First-principles data

Crystal & Symmetry & System & Functional & Remark & Result \\
\hline
rhombohedral YOF & - & interstitial Mo atom & DD-RSH-CAM & a lower state may be missing; less sure for a partly filled d or f shell; the host's gap may be too wide; this method missed its lab check & charge-state transition level (1+/0) referenced to the VBM 6.91 eV; charge-state transition level (1+/0) under the CBM 1.61 eV \\
atomic oxygen adsorbed on ruthenium (0001) with carbon preadsorbed at 3.9 atoms/nm² & - & 1.02 nm² cell & RPBE//rev-vdW-DF2 & the same calculation in rev-vdW-DF2 missed its lab check on clean surfaces; the layer rearranges into a higher form than its reference, and a lower one may exist; the search may have missed a lower arrangement of the layer & E$_f$ (vs. H$_2$O(g), H$_2$(g)) 0.51 eV; shift in adsorption energy vs. the clean surface (positive if weaker) 0.69 eV \\
amorphous indium gallium oxide with an atomic In:Ga ratio of 1:1 & - & Ga atom (neighbours O at 1.82, 1.89, 1.98 and 2.05 Å; H at 1.66 Å; nearest metal Ga at 2.98 Å; 1.66 Å from the defect) at an O vacancy holding one H (charge +1; as H on metal; the missing O was bonded to 3 In and 1 Ga; nearest metals Ga at 1.9 Å, In at 2.2 Å, In at 2.5 Å, In at 2.8 Å and In at 3.2 Å) & r2SCAN ΔSCF & not checked against measurements; a learned potential made the glass; without the cell's charged background, about 0.2 eV higher per unit of positive charge & E$_B$(Ga 2p) − ⟨E$_B$(Ga 2p, defect-free film)⟩ -0.01 eV \\
the reactant complex of the gas-phase protolysis Cu(Me-amd) + HI → CuI + HMe-amd & - & singlet; HMe-amd: N,N'-dimethylacetamidine, Me-amd: N,N'-dimethylacetamidinate & PBE0-D3(BJ)//ωB97X-D3(BJ) & not checked against measurements & enthalpy minus the summed enthalpies of the isolated reactants, all at 298 K -107.2 kJ/mol \\
extra Na atom in porous OSG (SiCOH) with CH3:Si = 2:3 & - & charge 0, mean over cells' lowest sites & r2SCAN & not checked against measurements; the glass is a bond-switching model & formation energy with μ_Na = E(bulk Na) 0.79 eV; solution energy relative to a free Na atom -0.29 eV \\
bare Cu(111) surface & - & reaction [C4H10O3P]* + MoCl5 → Cl* + [C4H10O3P]MoCl4* at a full inhibitor layer of butylphosphonic acid (bound by BuPO3H2 → PC4H10O3* + ½ H2; 5.4 per nm²), less one molecule per cell,, 1.48 nm² cell & rev-vdW-DF2//r2SCAN+rVV10 & not checked against measurements; the reference layer relaxed to a lower form & energy change of reaction from isolated reactants to adsorbed products 0.04 eV \\
native oxide of tungsten, modeled as amorphous WO$_3$ with 4.1 OH per nm² & - & reaction MoCl5 → MoCl4* + Cl* at a full inhibitor layer of bis(dimethylamino)dimethylsilane (bound by SiMe2(NMe2)2 + 2 H* → SiC4H13N* + C2H7N; 2.0 per nm²), less one molecule per cell,, 1.46 nm² cell & optB88-vdW//r2SCAN+rVV10 & not checked against measurements; one patch of a glass that a learned potential made & energy change of reaction from isolated reactants to adsorbed products -1.37 eV \\
interstitial H in amorphous In-Ga-O with an In/Ga atomic ratio of 3/1 & - & charge -1, as a hydroxyl whose O is bonded to In at 2.15 Å, In at 2.19 Å, with the next O 2.53 Å from H & r2SCAN & a learned potential made the glass; this method's wavenumbers just missed their lab check & O-H stretching vibration wavenumber without anharmonic correction 3642 cm⁻¹; bond length d(O-H) 0.972 Å; Bader charge of H 0.58 e \\
the gas-phase dissociation CH2FCH2⁺ (rearranged) → C2H3F⁺ + H & - & parent molecule: 2-fluoroethyl radical & ωB97M-V//ωB97X-D3(BJ) & not checked against measurements & dissociation energy at 0 K 3.86 eV \\
V_O in TiN(001)/m-ZrO$_2$(010)/TiN(001) with 5.5 additional O/nm² & - & 7.1 Å from the electrode's outer plane at interface 1, in the monoclinic ZrO2, at a site bonded to 4 Zr, 9.2×10¹³ per cm² & LAK & one site in one model; includes a wider rearrangement of the stack; a lone defect's would differ; not checked against measurements & E$_f$(E$_F$,electrode) relative to molecular O$_2$ 6.12 eV; ΔE for O scavenging from this site into an inner N site of the electrode, displaced N towards or into the interface (negative if favourable) 5.43 eV; oxygen scavenging energy of this site, with the O filling an existing N vacancy of the electrode (negative = favorable) 1.39 eV; ΔE$_{seg}$ of O from this site to the nearer interface (negative = favourable) 4.25 eV \\
gas-phase reaction HF → F + H & - & - & ωB97M(2)//PBE0-D3(BJ) & not checked against measurements & ΔH$_r$(T = 298 K) 560.9 kJ/mol \\
orthorhombic NiSi & Pnma & Y on the Ni site & r2SCAN & not checked against measurements & heat of solution of yttrium (references: bulk Y and bulk Ni) 3.46 eV \\
clean GaAs(001)-c(4×4)β, strained by +3.0% in its plane & - & reaction 2 As (top layer) → As2(g) + a dimer vacancy (desorption of a group V dimer) at the two atoms of one dimer (bare As and bare As), the dimer is the middle one of its block, 1.35 nm² cell & RPBE//r2SCAN+rVV10 & not checked against measurements; for the first to leave a perfect terrace & reaction energy ΔE$_r$ to the isolated products 3.40 eV \\
the gas-phase dissociative ionization e⁻ + P(iPr)Cl2 → PCl2 + iPr⁺ + 2 e⁻ & - & - & CCSD(T)//ωB97X-D3(BJ) & not checked against measurements & 0 K thermochemical limit for the reaction 10.28 eV \\
orthorhombic Nb$_4$V$_2$Si$_5$ & Ibam & r2SCAN structure, axes c < a < b & r2SCAN+SOC + Boltzmann transport with a constant mean free path & the same calculation in r2SCAN missed its lab check; a component's sign depends on the scattering that is assumed & ordinary low-field Hall coefficient R$_H$ for B ∥ a at 295 K (negative for electrons) -2.64 ×10⁻¹⁰ m³/C; ordinary Hall coefficient for B ∥ b and ω$_{cτ}$ ≪ 1 at 295 K (R$_H$ < 0 for electrons) -2.07 ×10⁻¹⁰ m³/C; ordinary Hall resistivity per unit field ρ$_H$/B at 295 K for weak B along c (negative for electron-like conduction) 0.404 ×10⁻¹⁰ m³/C; directionally averaged low-field Hall coefficient R$_0$ at T = 295 K -1.44 ×10⁻¹⁰ m³/C \\
interstitial O in a stack of amorphous HfO2 between Ru(0001) electrodes & - & 3.5 Å inside the electrode from interface 1, 10.5×10¹³ per cm² & r2SCAN & one site in one model; only its sign was checked against measurements & shift in electron barrier height (positive if the EWF increases) 0.03 eV \\
two-atom system of uncharged Y and La in free space & - & lowest electronic state found, head-on collision, by centre-of-mass energy & scalar-relativistic ωB97M-V & not checked against measurements & distance of closest approach at 1 eV 2.122 Å; distance of closest approach at 3 eV 2.014 Å; distance of closest approach at 10 eV 1.814 Å; distance of closest approach at 30 eV 1.559 Å; distance of closest approach at 100 eV 1.253 Å; distance of closest approach at 300 eV 0.971 Å \\
two-atom system of uncharged Ar and Co in free space & - & lowest electronic state found, positive if the Co end is positive & scalar-relativistic r2SCAN & - & μ at 1.1 Å separation 1.75 D; μ at 1.2 Å separation 1.65 D; μ at 1.3 Å separation 1.65 D; μ at 1.4 Å separation 1.21 D; μ at 1.5 Å separation 0.66 D; μ at 1.6 Å separation -0.03 D \\
wurtzite-structure AlN with 25% of its cation sites occupied by Sc & - & stress-free, one quasi-random Al36Sc12N48 cell & HSE06 & - & static relative permittivity ε$_r$ normal to c at constant strain 8.88; low-frequency dielectric constant for E ∥ c, clamped cell 11.86 \\
the gas-phase dissociative ionization e⁻ + Si(NHtBu) → Si + NHtBu⁺ (rearranged) + 2 e⁻ & - & - & ωB97M-V//ωB97X-D3(BJ) & not checked against measurements & 0 K thermochemical limit for the reaction 9.12 eV \\
electron-impact fragmentation of ZnCl(OH) gas into the cation Zn(OH)⁺ and the atomic anion Cl⁻ & - & - & CCSD(T)//ωB97X-D3(BJ) & not checked against measurements & 0 K thermochemical limit for the reaction 9.64 eV \\
Si$_3$Ge (P-4m2) doped with nitrogen to 7.5×10²⁰ cm⁻³ (2.08% of the silicon sites) & - & ordered alloy, periodic array of neutral dopants, site beside 4 Si, at the undoped r2SCAN lattice, site symmetry m, no spin-orbit coupling & r2SCAN & not checked against measurements & CBM weight on N 0.0 %; conduction band edge spin splitting (minority minus majority) 0.011 eV \\
anatase TiO$_2$ & - & Be on the Ti site & HSE06 & this charge state isn't settled & r$_{min}$(Be–O), charge state q = +4 1.54 Å; Be off-site displacement, q = +4 0.82 Å; r$_{min}$(Be–O), charge state q = +1 1.60 Å; Be off-site displacement, q = +1 0.73 Å; r$_{min}$(Be–O), charge state q = -2 1.57 Å; Be off-site displacement, q = -2 0.83 Å \\
amorphous Si$_3$N$_4$ film surface with NH$_2$ and NH site densities of 4.3 and 4.3 nm⁻², respectively & - & reaction N-H* + SiMe2(C2H4CF3)(NMe2) → N-SiMe2(C2H4CF3)* + HNMe2 (SiMe2(C2H4CF3)(NMe2) = (dimethylamino)dimethyl(3,3,3-trifluoropropyl)silane), 1.16 nm² cell & rev-vdW-DF2//r2SCAN+rVV10 & r2SCAN+rVV10 missed its lab check on barriers; its edge-sharing tetrahedra may be unusually reactive; one patch of a glass that a learned potential made; the slab has a lower form & ΔE‡ (from the adsorbed state) 1.31 eV; TS energy relative to separated reactants 0.55 eV \\